Computed values

Within optB88-vdW//rev-vdW-DF2, *CF3C(O)O → *CF2C(O)O + *F over Rh(100) (remark: not checked against measurements) is found to have a reaction energy with each species adsorbed separately of -0.25 eV.

A Si_Al-Ge_Al pair in α-Al2O3 (charge +1, spin 1/2, about C1 symmetry, nucleus: Si with 6 O at 1.73 to 1.88 Å, part of the defect, 3.69 Å from the atom with the most spin) was studied in HSE06 (remark: this charge is never the stable one), where its net spin within the atom's Voronoi cell equals 0.004 electrons, its integrated s spin density inside the atomic PAW sphere equals 0.002 electrons, its Np↑ − Np↓ in the atom's PAW sphere equals 0.001 electrons and its d contribution to the site's PAW-sphere spin magnetisation equals 0.001 electrons.

the protonolysis reaction ScBr3(g) + PH3(g) → Sc(PH2)Br2(g) + HBr(g) was studied in ωB97X-D3(BJ), where its d(Sc-Br) for the reacting bond of reactant 1 equals 2.41 angstrom, its Mayer bond order of the first reactant's reacting scandium–bromine bond equals 1.12, its net charge on the Sc atom in reactant 1 by Hirshfeld partitioning equals 0.59 e, its second reactant's reacting H–P bond length equals 1.42 angstrom and its Mayer bond index for the H-P bond that reacts in the second reactant equals 0.98.

An ordered monolayer of the phosphonic acid C10H6F17O3P (R-PO(OH)2 → RPO3H* + ½ H2, R = 1H,1H,2H,2H-perfluorodecyl) on adsorbate-free Ni(111) surface (packing density 2.4 molecules/nm², 1 per supercell) was studied in optB88-vdW on rev-vdW-DF2 geometries (remark: not checked against measurements; uncertain by about 0.2 μB), where its Δμ_spin of the ferromagnetic slab (coated − uncoated) equals 0.2 μB per molecule.

Within r2SCAN+rVV10, WCl5 adsorbed on hydroxylated bixbyite Y2O3(111) with 3.1 × 10¹⁴ bridging OH per cm² (coverage 0.52 per nm², reacted: split into WCl4 (on O and Y) and Cl (on Y), 1 W-Cl bond opened) (remark: not checked against measurements; other products may be lower) is found to have a reactive adsorption energy E_ads vs. gas-phase adsorbate (more negative = stronger binding) of -4.87 eV.

the clean m-WO3(001) surface with an adsorbed Co_2 cluster (most stable configuration found, no reaction with the surface) was studied in r2SCAN+rVV10 (remark: this method missed its lab check; an atom lies within the surface), where its Eb = (E_slab + n E_atom − E_cluster/slab)/n equals 3.75 eV.

Within r2SCAN, an In atom (with a share of the trapped electrons; neighbours O at 2.13, 2.27, 2.27, 2.28 and 2.37 Å; nearest metal Zn at 2.94 Å; 2.2 Å from the defect) at an O vacancy (charge 0; the missing O was bonded to 3 In; nearest metals In at 1.5 Å, In at 2.2 Å, In at 2.6 Å, In at 3.5 Å and Zn at 3.5 Å) in amorphous InGaZnO_x (In/Ga/Zn molar ratio 5/1/6) (remark: such values missed their lab check, which had only other elements; a learned potential made the glass; includes a lasting rearrangement of the glass; the sign means little, as η is near 1) is found to have a ¹¹⁵In quadrupolar coupling constant C_Q of 226 MHz and an electric-field-gradient (EFG) asymmetry η of 0.98.

Within HSE06, V_O + N near the interface of a-SiO2 on a-InGaZnO4 (depth in a-InGaZnO4 = 6.4 Å, relative to interface 1) (remark: one site in one model; one charge is only metastable; the glass itself may hold the carrier; the defect moves or rebonds away from this site; includes a wider rearrangement of the stack; an unsure charge correction; this method missed its lab check) is found to have an E(+4/+3) − EV, with EV of amorphous InGaZnO4 of 2.88 eV.

H loss from adsorbed SiH3Cl to give SiH2Cl* and H* on the Ni/Si termination of NiSi(111) after preadsorption of 2.6 PF3/nm² (A = 1.16 nm²) was studied in optB88-vdW//rev-vdW-DF2 (remark: the same calculation in rev-vdW-DF2 missed its lab check on clean surfaces' barriers), where its Ea of the reverse step, with the products adsorbed apart as the reference equals 1.91 eV and its ETS relative to the gas-phase reactant equals 0.09 eV.

the aqueous cleavage of the Si-B bond of Si(OH)3-BH3⁻ (a cluster model of boron-doped silicon) by F⁻ (3 further explicit waters, etchant at 1 mol/L, dissociative path) was studied in ωB97M-V/C-PCM//B3LYP-D4 (remark: this method missed its lab check; continuum solvation is poor at so high a charge), where its free energy of activation ΔG_act (25 °C, max. rise from reactants or any prior minimum) equals 153.9 kJ/mol and its base-10 logarithm of the per-bond Eyring rate in s⁻¹ at 25 °C and an etchant concentration of 1 mol L⁻¹ equals -14.2.

A Zn atom (bonded to 3 O; to 4 O without the defect; 3.62 Å from the defect) at interstitial H (charge -1; as H on metal; nearest metals Zn at 1.8 Å, In at 1.9 Å, Ga at 2.9 Å, Zn at 2.9 Å and In at 3.1 Å) in amorphous InGaZnO_x (In/Ga/Zn molar ratio 1/4/1) was studied in LAK on r2SCAN geometries (remark: such values missed their lab check; a learned potential made the glass; usually not the lowest form at this charge), where its ⁶⁷Zn quadrupolar coupling constant C_Q equals -46.8 MHz.

Within PBEsol ΔSCF on r2SCAN+rVV10 geometries, an O atom (bonded to C, and to Zr of the surface; one of 2 alike) of intact adsorbed CO2 on clean m-ZrO2(-111) (at a coverage of 0.75/nm²) (remark: not checked against measurements) is found to have an O 1s binding energy shift relative to O bonded to C in gas-phase CO2 of -4.90 eV.

Fe_Si in 3C-SiC (3C polytype, charge 0, spin 2, about C3v symmetry, nucleus: C with 4 Si at 1.88 to 1.89 Å, 4.75 Å from the atom with the most spin, mean of 3 alike) was studied in PBEsol on HSE06 geometries (remark: may be spin-contaminated), where its isotropic ¹³C hyperfine coupling constant equals 1.73 MHz, its ¹³C anisotropic hyperfine parameter b (A∥ = a + 2b) equals 0.33 MHz and its net spin within the atom's Voronoi cell equals 0.008 electrons.

Within binary-encounter-Bethe (BEB) theory on G0W0 levels//ωB97X-D3(BJ), gaseous TaCl5(NCMe) (name: (acetonitrile)pentachlorotantalum) (remark: not checked against measurements) is found to have a total electron ionization cross section at 100 eV of 27.7 Å², a total electron ionization cross section at 200 eV of 21.4 Å², a total electron ionization cross section at 500 eV of 12.3 Å² and a total electron ionization cross section at 1000 eV of 7.42 Å².

Mo interstitial in a-Al3O3N (averaged over cells with only the lowest-energy site of each counted) was studied in r2SCAN+rVV10 on r2SCAN geometries (remark: not checked against measurements; a learned potential made the glass), where its E(2+/4+) - E_VBM equals 0.89 eV, its E(+/2+) - E_VBM equals 2.05 eV and its E(0/+) - E_VBM equals 2.74 eV.

Within PBEsol ΔSCF on r2SCAN+rVV10 geometries, a Zr atom (in C4H12N2Zr; bonded to 2 N, and to 3 O of the surface) of the adsorbed product of the step O-H* + O-Zr(NMe2)3* → (O)2Zr(NMe2)2* + HNMe2 (earlier: Zr(NMe2)4 binds at O-H and loses NMe2 as HNMe2) on amorphous InGaZnO4 with 6.9 OH per nm² (coverage 0.86 per nm²) (remark: its lab check passed, but had no case like this; one small patch, and a learned potential made the glass; the surface is metastable, as it has a lower form; its calibration, in a metal, may not carry over; the product may have lower forms; less sure for a transition metal in a compound) is found to have a Zr 3d5/2 core-level binding energy (CLBE, from the surface's pre-adsorption vacuum level, aligned to one measured peak) of 185.00 eV.

an In dangling bond (backed by two As and two O) near the interface of Al2O3 on In-terminated InAs(001) (1.0 Å into the InAs from interface 1, the upper cation-terminated (001) face of InAs against Al2O3, Fermi level at the VBM of InAs, against H2 molecules) was studied in HISS (remark: one site in one model; not converged with the cell's size; not checked against measurements), where its E_form(q = +1) with respect to the H-passivated site equals -1.96 eV.

an additional He atom in a-MoN (in one cell, at the most stable site, with nearby atoms Mo 2.22, N 2.38, N 2.44, N 2.46, N 2.48, Mo 2.56 Å away, without zero-point energy) was studied in RPBE on rescaled r2SCAN geometries (remark: not checked against measurements; a learned potential made the glass), where its Es at the lowest-energy site per atom, relative to gas-phase He equals 0.88 eV.

An O atom (neighbours Ga at 1.82 Å (which has 4 O), In at 2.11 Å (6 O), In at 2.22 Å (6 O)) in amorphous In-Ga-Zn oxide (In:Ga:Zn = 3:2:1) (defect-free, quenched sample 7, 1 eV broadening, energy scale calibrated to ZnO's measured peak) was studied in r2SCAN with half a core hole (remark: not checked against measurements; a learned potential made the glass), where its O K-edge σ_abs at peak 1 of 3 equals 1.02 Mb, its X-ray absorption cross-section σ at the 2nd of 3 O K-edge peaks equals 0.89 Mb and its O K-edge NEXAFS cross section at the 3rd of 3 maxima equals 0.48 Mb.

Au diffusion by exchange with a vacancy in ZrB2 in P6/mmm (Zr-site species + V_Zr pair, chemical-potential range cut off by elemental precipitation or spontaneous vacancies, stability against other compounds not imposed) was studied in optB86b-vdW on r2SCAN geometries (remark: the same calculation in r2SCAN missed its lab check; may not be converged with the cell's size; diffusion in real samples may be far faster), where its Zr-rich activation energy for diffusion via equilibrium vacancies equals 9.58 eV and its B-rich activation energy for diffusion via equilibrium vacancies equals 6.42 eV.

Within PBEsol on r2SCAN geometries, Bi_Ti in Ti3SiC2 in P63/mmc (most favorable crystallographically distinct site) (remark: not checked against measurements) is found to have a solution energy of Bi relative to bulk Bi and bulk Ti of 6.16 eV.

Within r2SCAN on r2SCAN+rVV10 geometries, an F atom (bonded to Ti; accepting an H bond from O; one of 3 alike) of intact adsorbed TiF4 on amorphous HfO2 with a surface OH density of 6.7 nm⁻² (at a coverage of 0.84/nm²) (remark: one small patch, and a learned potential made the glass; partly dissociated, with a bond stretched by over 18%; a bond of the surface opens) is found to have a ground-state q_Bader(F) of -0.68 e, a Bader charge of F with the core hole (hole charge included) of 0.02 e, a change in adsorbate Bader electron population from the ground state to the core-hole state (overestimates electron transfer) of 0.24 and a max–min spread in initial-state F 1s chemical shifts among like atoms of 0.23 eV.

A Sb_Ge-Al_Ge pair in Ge (at the measured lattice, charge 0, atom: Al with 3 Ge at 2.43 Å and 1 Sb at 2.63 Å, part of the defect) was studied in PBEsol ΔSCF on r2SCAN geometries (remark: such values missed their lab check, which had only other elements; one k-point can split like atoms by about 0.3 eV), where its Al 2p core-level binding energy shift relative to substitutional Al on the Ge site in charge state -1 equals 0.41 eV.

Within LAK on r2SCAN geometries, an O atom (bonded to 2 Ga and 1 Zn at 1.81 to 1.95 Å) (the higher in coupling of 2 such) in amorphous ternary oxide containing gallium and zinc in a mole ratio of 1 to 1 (quenched sample no. 4, free of defects) (remark: such values missed their lab check; a learned potential made the glass) is found to have a ¹⁷O quadrupole coupling constant (C_Q) of 4.90 MHz.

Within r2SCAN+rVV10, the reaction I* + H* → HI(g) (recombinative desorption) at two neighbouring top atoms (Ge-I and Ge-H) on otherwise H-passivated Si(111) surface (surface supercell of 1.15 nm²) is found to have a ZPE(separated products) − ZPE(initial state) of -0.08 eV.

The reaction O-Ta(NMe2)4* + OH → O-Ta(NMe2)3(NMeCH2)* + H2O (hydrogen abstraction by a radical; following O-H* + Ta(NMe2)5 → O-Ta(NMe2)4* + HNMe2; the grafted Ta is bonded to one O of the surface) on SiO2(101) (α-cristobalite, 4.9 single silanols/nm²) (simulation cell of area 1.63 nm²) was studied in r2SCAN+rVV10, where its zero-point contribution to the reaction energy, with reactants and products each at infinite separation equals 0.00 eV.

Within HSE06, the H-decorated V_N near the interface between HfO2 and GaN(0001) (1.5 Å deep in GaN, interface 1, Ga-face (0001) GaN/HfO2) (remark: one site in one model; its depth differs with its charge) is found to have an integrated spin density in charge state -2 of 0.00 μB, a shortest bond distance from the H atom, to a neighbouring Ga, charge state -2 of 1.849 angstrom and an IAO charge of the H atom, charge state -2 of -0.20 e.

zinc blende GaN with Mg on 16.7% of the cation sites and Sn on 16.7% of the cation sites (stress-free, one quasi-random Ga32Mg8Sn8N48 cell) was studied in HSE06 on r2SCAN+rVV10 geometries (remark: not checked against measurements), where its total energy relative to the wurtzite structure equals 8.0 meV per formula unit.

the vapor-phase conversion of Al(CH3)2Cl to Al(CH3CH(CH3)O)(CH3)Cl by protonolysis with CH3CH(CH3)OH (byproduct CH4) was studied in transition-state theory with Eckart tunneling on ωB97M-V//ωB97X-D3(BJ) (remark: this method missed its lab check on rates; overstated, as the saddle lies below the reactants), where its log10(k∞/cm³ molecule⁻¹ s⁻¹) at 100 °C equals -12.5, its log10(k∞/cm³ molecule⁻¹ s⁻¹) at 200 °C equals -13.2, its log10(k∞/cm³ molecule⁻¹ s⁻¹) at 300 °C equals -13.6 and its log10(k∞/cm³ molecule⁻¹ s⁻¹) at 400 °C equals -13.8.

Within r2SCAN, a Zn atom (bonded to 5 O; 3.01 Å from the defect) at interstitial H (charge +1; as a hydroxyl; nearest metals Ga at 2.3 Å, In at 2.5 Å, Ga at 2.8 Å, In at 2.9 Å and Zn at 3.0 Å) in amorphous InGaZnO_x (In/Ga/Zn molar ratio 5/1/3) (remark: not checked against measurements; a learned potential made the glass; includes a lasting rearrangement of the glass; without the cell's charged background, about 0.2 eV higher per unit of positive charge; with the core hole its sign may differ) is found to have an initial-state Zn 1s core-level shift (CLS) from the mean Zn binding energy in the defect-free film of -0.01 eV and a Zn 1s binding energy shift without final-state effects, relative to the same atom in the absence of the defect of 0.37 eV.

Within harmonic transition-state theory on r2SCAN+rVV10//rev-vdW-DF2, *CHCHCC → *C2H2 + *C2 on the Al-terminated (10-11) facet of Ni2Al3 (remark: the same calculation in rev-vdW-DF2 missed its lab check on barriers) is found to have a log10(k1/s⁻¹), forward step, T = 200 °C of 0.2, a log10(k1/s⁻¹), forward step, T = 300 °C of 2.5, a log10(k1/s⁻¹), forward step, T = 400 °C of 4.2 and a log10 of the reverse rate constant in s⁻¹ at 300 °C, per site at unit coverages of 4.4.

O/CoSi2(111) (Si-Co-Si trilayer termination) at 24.6 O nm⁻², from the clean surface (cell area 1.10 nm²) was studied in rev-vdW-DF2//r2SCAN+rVV10 (remark: a rebuilt layer, which a real surface needn't reach; the slab may be too thin), where its WF equals 5.38 eV and its modification-induced work function change, ΔΦ equals 0.08 eV.